transition-state theory on HSE06-D3(BJ)//r2SCAN+rVV10 predicts that the reaction O-Hf(C5H5)(NMe2)2* + O3 → O-Hf(C5H5)(NMe2)(NMeCH2-OOOH)* (oxidant's insertion; following O-H* + HfCp(NMe2)3 → O-Hf(C5H5)(NMe2)2* + HNMe2; the grafted Hf is bonded to one O of the surface) on α-cristobalite SiO₂(101) with 4.9 Q3 silanols (single Si-OH) per nm² (1.63 nm² surface cell) (remark: not checked against measurements; a barrierless path may exist; a higher saddle may lie on the way; a lower path may exist; its electronic state is in doubt; one determinant describes ozone poorly) has a log₁₀ of the rate of crossing the barrier from the gas, per free site, in s⁻¹, at p = 1 Torr and T = 200 °C of 4.2, a log₁₀ of the rate of crossing the barrier from the gas, per free site, in s⁻¹, at p = 1 Torr and T = 300 °C of 3.7 and a log₁₀ of the rate of crossing the barrier from the gas, per free site, in s⁻¹, at p = 1 Torr and T = 400 °C of 3.3.

transition-state theory on HSE06-D3(BJ)//r2SCAN+rVV10 with a ωB97M-V cluster correction gives the reaction SiH3Cl(g) → SiH3* + Cl* (dissociative adsorption) at the two atoms of one dimer (bare Si and bare Si) on otherwise H-covered Si(001)-2×1 (2.36 nm² cell) (remark: r2SCAN+rVV10 missed its lab check on barriers) a log₁₀ of the rate of crossing the barrier from the gas, per free site, in s⁻¹, at p = 1 Torr and T = 400 °C of 3.5, a log₁₀ of the rate of crossing the barrier from the gas, per free site, in s⁻¹, at p = 1 Torr and T = 600 °C of 3.2, a log₁₀ of the rate of crossing the barrier from the gas, per free site, in s⁻¹, at p = 1 Torr and T = 800 °C of 3.1, a log₁₀ of the rate of crossing the barrier from the gas, per free site, in s⁻¹, at p = 1 Torr and T = 1000 °C of 3.0, a log k (base 10, s⁻¹) referenced to the adsorbed state, T = 400 °C of 10.2 and a log k (base 10, s⁻¹) referenced to the adsorbed state, T = 600 °C of 10.7.